DFT results

Formula, Case, Theory, Frequency of the lowest Γ-point optical mode (negative values denote imaginary frequencies) [cm-1]
AuCd-type NbPt, "+1.6% [001] uniaxial strain, lateral dimensions fixed", r2SCAN, 82.62